[r2SCAN ΔSCF on HSE06 geometries] a-Al2O3/(-201) β-Ga2O3 heterostructure, O atom (bonded to 3 Al at 1.76 to 1.83 Å; 2.9 Å from the defect's centre; 3.3 Å into the amorphous Al2O3 from the interface) at an O vacancy with added H (charge +3; 1.6 Å into the amorphous Al2O3 from the interface) in a stack (remark: atoms' shifts narrowly missed their lab check; one small model of the interface; the glass has partly ordered; includes a wider rearrangement of the stack; atoms move off their sites; the passivant doesn't stay bonded at the defect): O 1s core-level shift relative to the same atom in the defect-free structure = 1.21 eV
[LDA] monoclinic ZrO2, space group P21/c, with Ba on 6.25% and Nb on 12.5% of cation sites, fully relaxed, single Zr26Nb4Ba2O64 SQS (remark: not checked against measurements): smallest of the three pseudocubic lattice parameters = 5.122 angstrom, b_pc (a_pc ≤ b_pc ≤ c_pc) = 5.202 angstrom, longest pseudocubic axis = 5.239 angstrom
[HSE06] C vacancy near the 4H-SiC/nitrided SiO2 interface, polar faces, 3.2 Å into the 4H-SiC from interface 2, the C face, (000-1), of 4H-SiC against nitrided SiO2, at a site bonded to 4 Si (remark: one site in one model; includes a wider rearrangement of the stack; the carrier is trapped on other atoms nearby; involves a charge that breaks a bond of the interface's own; this method missed its lab check): vertical charge transition level (charge 0 to -1) above the valence-band maximum of 4H-SiC = 3.04 eV, relaxation energy after the vertical transition from charge 0 to -1 = 0.56 eV, vertical charge transition level (charge -1 to 0) above the valence-band maximum of 4H-SiC = 1.90 eV, relaxation energy after the vertical transition from charge -1 to 0 = 0.58 eV, ΔQ between the relaxed geometries of charge states 0 and -1 = 1.9 amu^½ Å
[HSE06] near-interface In_Al in an a-Al2O3/a-InGa3Zn2O8 stack, at a depth of 5.2 Å in amorphous Al2O3 from interface 1, 6-fold coordinated by O (remark: one site in one model; shallow levels aren't counted; a stable charge may be missing): stable charge q between the valence and conduction band edges of a-InGa3Zn2O8 = 0.00 e
[PBEsol ΔSCF on r2SCAN+rVV10 geometries] OH- and H-passivated Si(100)-2×1 (one of each per dimer, OH lining one side of the row and H the other), Sn atom (bonded to 4 Cl, and to O of the surface) of intact adsorbed SnCl4, adsorbate coverage of 0.85 per nm² (remark: its lab check passed, but had no case like this; the surface is metastable, as it has a lower form; its calibration, in a metal, may not carry over; at best metastable, as a reacted form is lower; less sure, as electrons probably drifted into a level that the hole pulls down): E_B(Sn 3d5/2) (adsorbate-free surface E_vac = 0, calibrated to one experimental line) = 491.60 eV
[r2SCAN ΔSCF on r2SCAN+rVV10 geometries] Pt(111) slab with a p(2×2) array of O adatoms in threefold fcc positions (¼ monolayer), O atom (in C9H9O3Ru; bonded to C; O-C 1.17 Å; one of 2 alike) of the adsorbed product of the step Ru(dmbd)(CO)3 → C9H9O3Ru* + H* (Ru(dmbd)(CO)3 dissociates at a C-H bond of one of the diene's methyls; dmbd = 2,3-dimethylbutadiene), adsorbate coverage of 0.94 per nm² (remark: its lab check passed, but had no case like this; the program warned about the relaxation's electronic state; the product may have lower forms): O 1s binding energy (referenced to the Fermi level, calibrated to one measured line) = 530.98 eV
[PBEsol on r2SCAN geometries] adsorbate-free Cu(111), one impact of a neutral 5 eV F atom, normal incidence, impact line 0.71 Å from one top Cu atom and 1.90 Å from another top Cu atom, slab at 0 K, at peak force on the projectile (remark: not checked against measurements; one trajectory, not a mean): potential energy change ΔE_pot from the resting slab and far-off projectile = 1.17 eV
[r2SCAN on r2SCAN+rVV10 geometries] (2×1)-reconstructed Si0.5Ge0.5(100) with each dimer atom capped by a single H, Cl atom (in Cl3Ti; bonded to Ti; one of 3 alike) of the adsorbed product of the step Si-H* + TiCl4 → Si-TiCl3* + HCl, adsorbate coverage of 0.82 per nm² (remark: one random arrangement of the alloy; the product may have lower forms; less sure, as electrons probably drifted into a level that the hole pulls down): Q_Bader of Cl (final state, incl. core-hole charge) = 0.09 e, adsorbate Bader electron gain in the core-hole state (overstates charge transfer) = 0.40
[DD-RSH-CAM + a hydrogenic model with r2SCAN's band mass] sphalerite (zinc sulphide), point defect Br_S (remark: this method missed its lab check): (+1/0) CTL above the VBM = 4.06 eV, (+1/0) CTL below the CBM = 0.04 eV
[r²SCAN] amorphous In-Ga-Zn oxide (In:Ga:Zn = 2:1:2), O atom (bonded to 1 In, 1 Ga and 1 Zn; to 2 In, 1 Ga and 1 Zn without the defect; 2.66 Å from the defect) at interstitial H (charge +1; as a hydroxyl; nearest metals Zn at 2.4 Å, Zn at 2.5 Å, Zn at 2.5 Å, In at 2.6 Å and In at 3.0 Å) (remark: such values missed their lab check; a learned potential made the glass; includes a lasting rearrangement of the glass): ¹⁷O quadrupolar coupling constant C_Q = 4.67 MHz, quadrupole asymmetry parameter η = 0.62
[DD-r2SCAN] baddeleyite-type hafnia, Mg_Hf–Sn_Hf, lowest formation energy configuration for each q (remark: the pair may not be bound; not checked against measurements): lowest eigenvalue of the elastic dipole tensor in charge state -4, with the Fermi level at the VBM (positive for lattice expansion) = 14.7 eV, elastic dipole tensor, middle principal component, q = -4, E_F at VBM, positive if the defect expands the lattice = 20.1 eV, highest principal component of the elastic dipole tensor, P_max (charge state -4, Fermi level at the valence band maximum, positive for expansion of the host) = 40.3 eV
[ωB97M-V//ωB97X-D3(BJ)] gas-phase dissociative ionization e⁻ + IrCp(vtms) → IrCp + SiMe3(vinyl)⁺ + 2 e⁻, vtms: vinyltrimethylsilane (remark: not checked against measurements): reaction threshold energy from thermochemistry at 0 K = 12.47 eV
[rev-vdW-DF2//r2SCAN+rVV10] silanol-terminated SiO2(101) in the α-cristobalite structure, α_OH = 4.9 OH/nm² (single silanols only), reaction O-H* + VOCl3 → O-VCl3(OH)* (addition across a double bond), 1.63 nm² simulation cell (remark: not checked against measurements; a lower path may exist): transition-state energy relative to the adsorbed state = 0.95 eV, apparent activation energy (TS relative to the separated reactants) = 0.59 eV, E_a,rev = 0.62 eV, max(E_j − E_i) over all states i and later states j of the reaction path = 0.95 eV
[PBEsol on r2SCAN geometries] Ti3AlC(001)/monoclinic HfO2(001)/Ti3AlC(001), F on O's site (2.7 Å into the monoclinic HfO2(001) from the electrode's outer plane; nearest its centre are F at 0.0 Å, Hf at 2.1 Å and Hf at 2.1 Å) in a stack (remark: atoms' shifts narrowly missed their lab check; one small model of the interface; atoms move off their sites; the stack's own moments are left out): defect-induced Ti 2p core-level binding-energy shift without final-state effects, for an individual atom 2.9 Å from the defect centre = -0.23 eV, defect-induced O 1s core-level binding-energy shift without final-state effects, for an individual atom 3.0 Å from the defect centre = 0.02 eV, defect-induced Al 2p core-level binding-energy shift without final-state effects, for an individual atom 3.1 Å from the defect centre = 0.01 eV, defect-induced O 1s core-level binding-energy shift without final-state effects, for an individual atom 3.1 Å from the defect centre = -0.06 eV, defect-induced Hf 4f core-level binding-energy shift without final-state effects, for an individual atom 3.3 Å from the defect centre = -0.13 eV, defect-induced Hf 4f core-level binding-energy shift without final-state effects, for an individual atom 3.4 Å from the defect centre = -0.22 eV
[ωB97M-V/C-PCM//B3LYP-D4] aqueous oxidation of the Si-H bond of SiH(CH3)2-H (a cluster model of hydrogen-rich SiC or SiCO) by H2O2, extra explicit H2O: 3, etchant: 1 mol/L, mechanism: one-step oxidation (remark: this method missed its lab check; the change with temperature is unreliable): lg(k/s⁻¹) per bond from Eyring theory at 80 °C and c(etchant) = 1 mol/L = -10.9
[HISS] O_i near the a-Al2O3/a-SiO2 interface, 0.5 Å into amorphous Al2O3 from interface 2, bonded to 1 O + 1 Si at charge +1 and to 1 Al + 1 Si at charge -2 (remark: one site in one model; shallow levels aren't counted; the defect moves or rebonds away from this site): equilibrium charge state for E_F = E_VBM of a-Al2O3 = 1 e, stable defect charge for the Fermi level at the bottom of the conduction band of amorphous Al2O3 = -2 e
[TASK] O-deficient site (V_O) with added H close to the a-HfO2/a-Al2O3 interface, 0.9 angstroms inside the HfO2 (amorphous) from interface 1 (remark: one site in one model; a metastable level in HSE06; its depth differs with its charge; the same calculation in HSE06 missed its lab check): (0/-1) charge transition level above the a-HfO2 VBM = 3.72 eV
[LDA] tetragonal (P42/nmc) ZrO2 with Al on 3.12% of the cation sites and Cl on 1.56% of the anion sites, stress-free, one quasi-random Zr31AlO63Cl cell (remark: the same calculation in r2SCAN+rVV10 missed its lab check): tr(ε^S)/3 (static, relative) = 38.5, lowest principal clamped static permittivity ε^S = 20.6, second-largest principal static permittivity at constant strain = 46.8, maximum principal static dielectric constant, strain-clamped = 48.1
[RPBE//rev-vdW-DF2] reaction Pt(CH3)2(CO)2* → Pt(CH3)(CO)2* + CH3* on Si-terminated PtSi(011) (axes b < a < c) precovered with 15.8 Si per nm², periodic surface cell of 1.58 square nanometres (remark: the surface itself rearranges; the barrier may be too high, as the path starts above the reactants' lowest state; the search may have missed a lower arrangement of the layer): E_TS − E_IS, with the adsorbed reactant as initial state = 0.81 eV
[r²SCAN] As dangling bond (backed by two Ga) with added OH near the interface of Al2O3 on As-terminated GaAs(001), 0.7 Å below the upper Al2O3/As-terminated GaAs(001) interface (interface 1), in the GaAs (remark: one site in one model; shallow levels aren't counted; a lower structure may be missing; the passivant doesn't stay bonded at the defect; the defect moves or rebonds away from this site): equilibrium defect charge state across the full band gap of GaAs = 0.00 e
[RPBE//r2SCAN+rVV10] ScF3(100) surface at its five-coordinated site, ligand transfer F* + AlCl(CH3)2 → Cl* + AlF(CH3)2, which hands Cl to a top Sc atom (originally bonded to 5 F), in-plane supercell area: 1.62 nm2 (remark: not checked against measurements): energy of the lowest-energy bound state located relative to the separated reactants = -1.45 eV, reaction energy from the strongest-bound state located to the separated products = 1.57 eV
[HSE06] α-quartz germania, Y_Ge–Y_Ge, charge -1, spin 1/2, about C1 symmetry, nucleus: Y with 7 O at 2.09 to 3.01 Å, part of the defect, 4.74 Å from the atom with the most spin (remark: this charge is never the stable one): atomic spin population (Voronoi partitioning) = 0.002 electrons, p-orbital spin population in the atom's PAW sphere = 0.002 electrons, integrated d spin density inside the atomic PAW sphere = 0.002 electrons
[optB86b-vdW on r2SCAN geometries] titanium disilicide (No. 63), vacancy-assisted Ir migration, on the Si site, paired with a V_Si, axes a < c < b (remark: the same calculation in r2SCAN missed its lab check): Q at fixed vacancy concentration = 1.28 eV
[r2SCAN+rVV10 with HSE06 band edges] Al2SbAs (P-4m2), Sn on As's site, an ordered alloy, in the growth that favours it most, with chemical potentials relative to the elements of 0 eV for Sn and -1.22 eV for As (remark: not checked against measurements): formation energy E_f of the defect with charge 0 for a Fermi level at the top of the valence band = 1.10 eV, formation energy E_f of the defect with charge -1 for a Fermi level at the top of the valence band = 1.53 eV, E_form (E_F at midgap) = 0.87 eV